Simulation summary

## bare Mo(110), intact adsorbed SiMe3F, coverage 0.89 per nm²
r2SCAN on r2SCAN+rVV10 geometries results
remark: at best metastable, as a reacted form is lower
Φ (with adsorbate): 3.64 eV

## substitutional Ti on the S site in freestanding 1T-HfS₂ monolayer
rev-vdW-DF2 results
remark: depends on the cell's size; the same atoms are lower as another defect; not checked against measurements
ΔHf (q = 0) from hcp Ti and α-S: 4.51 eV